DFT results

With hybrid DFT (HSE06), we obtain for Rb2Mg2BiAs (space group Imma) an average distance from Bi to its 4 nearest neighbors of 2.994 angstrom.
Calculations on Zn2Sn2P2BiSb (space group P1) with DFT-PBEsol yield an average distance from Bi to its 4 nearest neighbors of 2.796 angstrom.